Computed values

Compound	Space group	Theory	Result
Ba8As5H	I-4	r2SCAN+rVV10	electrons per atom (filled shells, Ba 5p) 6.0; band centre from the valence band top (filled shells, Ba 5p) -13.17 eV; electrons per atom (filled shells, As 4s) 1.8; band centre from the valence band top (filled shells, As 4s) -8.73 eV; electrons per atom (filled shells, As 4p) 5.0; band centre from the valence band top (filled shells, As 4p) -0.81 eV
Ag1 Sn3 Y1	Pbcm	r2SCAN	electrons per atom (filled shells, Y 4d) 2.3; band centre from the Fermi level (filled shells, Y 4d) -2.15 eV; electrons per atom (filled shells, Ag 4d) 9.8; band centre from the Fermi level (filled shells, Ag 4d) -5.29 eV; electrons per atom (filled shells, Sn 5s) 1.5; band centre from the Fermi level (filled shells, Sn 5s) -7.14 eV
Rh2 Ru1 Sc3 Si3	Amm2	r2SCAN	electrons per atom (filled shells, Si 3p) 3.0; band centre from the Fermi level (filled shells, Si 3p) -3.20 eV
Au1 Pd5 Sc2	Pbam	r2SCAN	electrons per atom (filled shells, Sc 3d) 1.7; band centre from the Fermi level (filled shells, Sc 3d) -2.72 eV; electrons per atom (filled shells, Pd 4d) 9.3; band centre from the Fermi level (filled shells, Pd 4d) -2.84 eV; electrons per atom (filled shells, Au 5d) 9.6; band centre from the Fermi level (filled shells, Au 5d) -4.78 eV
Ba1 F6 Hg1 Zn1	P312	r2SCAN	electrons per atom (filled shells, F 2p) 5.8; band centre from the valence band top (filled shells, F 2p) -2.24 eV
Cu1 Ir1 Ni2	Cmmm	r2SCAN	electrons per atom (filled shells, Ni 3d) 8.8; band centre from the Fermi level (filled shells, Ni 3d) -1.94 eV; electrons per atom (filled shells, Ir 5d) 8.0; band centre from the Fermi level (filled shells, Ir 5d) -3.61 eV; electrons per atom (filled shells, Cu 3d) 9.7; band centre from the Fermi level (filled shells, Cu 3d) -2.70 eV
Co2 Rh1 Te6	C2/m	r2SCAN	electrons per atom (filled shells, Te 5p) 4.1; band centre from the Fermi level (filled shells, Te 5p) -3.86 eV
Y2AuGa	P4/mmm	r2SCAN	electrons per atom (filled shells, Y 4d) 2.1; band centre from the Fermi level (filled shells, Y 4d) -2.44 eV; electrons per atom (filled shells, Au 5d) 9.6; band centre from the Fermi level (filled shells, Au 5d) -5.06 eV; electrons per atom (filled shells, Ga 4s) 1.2; band centre from the Fermi level (filled shells, Ga 4s) -6.29 eV
Co1 Cu1 O8 P2	P2_1/m	r2SCAN+U	electrons per atom (filled shells, Cu 3d) 9.1; band centre from the valence band top (filled shells, Cu 3d) -3.91 eV; electrons per atom (filled shells, Co 3d) 6.8; band centre from the valence band top (filled shells, Co 3d) -4.66 eV; electrons per atom (filled shells, P 3p) 1.0; band centre from the valence band top (filled shells, P 3p) -5.13 eV
Ba1 Bi1 Sn4	Immm	r2SCAN	electrons per atom (filled shells, Ba 5p) 6.0; band centre from the Fermi level (filled shells, Ba 5p) -13.86 eV; electrons per atom (filled shells, Sn 5s) 1.6; band centre from the Fermi level (filled shells, Sn 5s) -6.92 eV; electrons per atom (filled shells, Sn 5p) 2.7; band centre from the Fermi level (filled shells, Sn 5p) -2.56 eV
Au1 La2 Pd3 Sn2	P3m1	r2SCAN	electrons per atom (filled shells, La 5d) 2.1; band centre from the Fermi level (filled shells, La 5d) -2.59 eV; electrons per atom (filled shells, La 4f) 0.2; band centre from the Fermi level (filled shells, La 4f) -2.24 eV; electrons per atom (filled shells, Pd 4d) 9.3; band centre from the Fermi level (filled shells, Pd 4d) -3.12 eV
Br4 Cl3 Se1 Ta3	P3m1	r2SCAN+rVV10	electrons per atom (filled shells, Ta 5d) 3.7; band centre from the valence band top (filled shells, Ta 5d) -2.72 eV; electrons per atom (filled shells, Se 4p) 4.3; band centre from the valence band top (filled shells, Se 4p) -3.01 eV; electrons per atom (filled shells, Br 4p) 5.3; band centre from the valence band top (filled shells, Br 4p) -3.64 eV